Calculated properties

With r2SCAN+SOC, we obtain for the (0001) surface of TaSn2 in P6422 (7.4 Å film) a near-Fermi-level density of states (DOS, window half-width ≈ 0.2 eV) of 0.921 states/eV per atom.

Calculations on the TaIr2Ga(100) surface in I4/mmm (8.0 Å film) with LDA (remark: doubtful) yield a near-Fermi-level density of states (DOS, window half-width ≈ 0.2 eV) of 0.647 states/eV per atom.